First-principles data

Formula & Method & Remark & Result \\
\hline
single Cr adatom at a square-microfacet (A-type) step on the Ni(111) surface & transition-state theory on RPBE & the same calculation in r2SCAN+rVV10 missed its lab check on barriers; the prefactor is assumed, and may be tenfold off & push-out rate per path for descending the step at 25 °C 1300 s⁻¹; push-out rate per path for descending the step at 100 °C 87000 s⁻¹; push-out rate per path for descending the step at 250 °C 1e+07 s⁻¹; push-out rate per path for descending the step at 400 °C 1.5e+08 s⁻¹ \\
single Pd adatom at a triangular-microfacet step edge (B step) on the (111) face of Cu & transition-state theory on r2SCAN+rVV10 & this method missed its lab check on barriers; the prefactor is assumed, and may be tenfold off & push-out rate per path for descending the step at 25 °C 3.9e+10 s⁻¹; push-out rate per path for descending the step at 100 °C 8.4e+10 s⁻¹ \\
stepped V(110) surface with a single Ta adatom at a close-packed step & transition-state theory on RPBE with PBEsol's prefactor & the same calculation in r2SCAN+rVV10 missed its lab check on barriers; the adatom is metastable, as it's lower once it enters or rearranges the surface; the prefactor is assumed, and may be tenfold off & push-out rate per path for descending the step at 25 °C 2.6e+10 s⁻¹; push-out rate per path for descending the step at 100 °C 5.7e+10 s⁻¹ \\
single Pt adatom at a square-microfacet (A-type) step on the Rh(111) surface & transition-state theory on RPBE with PBEsol's prefactor & the same calculation in r2SCAN+rVV10 missed its lab check on barriers; the prefactor is assumed, and may be tenfold off & push-out rate per path for descending the step at 25 °C 9400 s⁻¹; push-out rate per path for descending the step at 100 °C 420000 s⁻¹; push-out rate per path for descending the step at 250 °C 3.1e+07 s⁻¹; push-out rate per path for descending the step at 400 °C 3.5e+08 s⁻¹ \\
single Ti adatom at a triangular-microfacet step edge (B step) on the (111) face of Al & transition-state theory on r2SCAN+rVV10 & this method missed its lab check on barriers; the adatom is metastable, as it's lower once it enters or rearranges the surface; functionals disagree on its spin; the prefactor is assumed, and may be tenfold off; only a scale, as the barrier is under 3 kT & push-out rate per path for descending the step at 25 °C 9.7e+11 s⁻¹; push-out rate per path for descending the step at 100 °C 1.2e+12 s⁻¹; push-out rate per path for descending the step at 250 °C 1.5e+12 s⁻¹; push-out rate per path for descending the step at 400 °C 1.8e+12 s⁻¹ \\
single Pd adatom at a close-packed step of fcc Co(100) & transition-state theory on r2SCAN+rVV10 with RPBE's prefactor & this method missed its lab check on barriers; the prefactor is assumed, and may be tenfold off & push-out rate per path for descending the step at 25 °C 0.19 s⁻¹; push-out rate per path for descending the step at 100 °C 80 s⁻¹; push-out rate per path for descending the step at 250 °C 80000 s⁻¹; push-out rate per path for descending the step at 400 °C 3.7e+06 s⁻¹ \\
stepped Pt(100) surface with a single Bi adatom at a close-packed step & transition-state theory on RPBE with r2SCAN+rVV10's prefactor & the same calculation in r2SCAN+rVV10 missed its lab check on barriers; the prefactor is assumed, and may be tenfold off & push-out rate per path for descending the step at 25 °C 1.8e-09 s⁻¹; push-out rate per path for descending the step at 100 °C 3e-05 s⁻¹; push-out rate per path for descending the step at 250 °C 1.9 s⁻¹; push-out rate per path for descending the step at 400 °C 900 s⁻¹ \\
homoepitaxial Au adatom at a close-packed step on Au(100) & transition-state theory on RPBE with r2SCAN+rVV10's prefactor & the same calculation in r2SCAN+rVV10 missed its lab check on barriers; the prefactor is assumed, and may be tenfold off & push-out rate per path for descending the step at 25 °C 18000 s⁻¹; push-out rate per path for descending the step at 100 °C 770000 s⁻¹; push-out rate per path for descending the step at 250 °C 5.4e+07 s⁻¹; push-out rate per path for descending the step at 400 °C 5.8e+08 s⁻¹ \\
a single Sb adatom at a B step (with a triangular microfacet) of Pd(111) & transition-state theory on RPBE with PBEsol's prefactor & the same calculation in r2SCAN+rVV10 missed its lab check on barriers; the slab's magnetism may be an artefact; the prefactor is assumed, and may be tenfold off; only a scale, as the barrier is under 3 kT & push-out rate per path for descending the step at 25 °C 4.1e+11 s⁻¹; push-out rate per path for descending the step at 100 °C 5.8e+11 s⁻¹; push-out rate per path for descending the step at 250 °C 8.5e+11 s⁻¹; push-out rate per path for descending the step at 400 °C 1.1e+12 s⁻¹ \\
stepped Nb(110) surface with a single Co adatom at a close-packed step & transition-state theory on r2SCAN+rVV10 with PBEsol's prefactor & this method missed its lab check on barriers; functionals disagree on its spin; the slab's magnetism may be an artefact; the prefactor is assumed, and may be tenfold off & push-out rate per path for descending the step at 25 °C 420000 s⁻¹; push-out rate per path for descending the step at 100 °C 9.3e+06 s⁻¹; push-out rate per path for descending the step at 250 °C 3.1e+08 s⁻¹; push-out rate per path for descending the step at 400 °C 2.2e+09 s⁻¹ \\
single Ni adatom at a square-microfacet (A-type) step on the Ru(0001) surface & transition-state theory on PBEsol & the same calculation in r2SCAN+rVV10 missed its lab check on barriers; the prefactor is assumed, and may be tenfold off & push-out rate per path for descending the step at 25 °C 0.0040 s⁻¹; push-out rate per path for descending the step at 100 °C 4.0 s⁻¹; push-out rate per path for descending the step at 400 °C 840000 s⁻¹ \\
stepped W(110) surface with a single Fe adatom at a close-packed step & transition-state theory on RPBE with r2SCAN+rVV10's prefactor & the same calculation in r2SCAN+rVV10 missed its lab check on barriers; the prefactor is assumed, and may be tenfold off & push-out rate per path for descending the step at 25 °C 1.4e-12 s⁻¹; push-out rate per path for descending the step at 100 °C 9.3e-08 s⁻¹; push-out rate per path for descending the step at 250 °C 0.030 s⁻¹; push-out rate per path for descending the step at 400 °C 34 s⁻¹ \\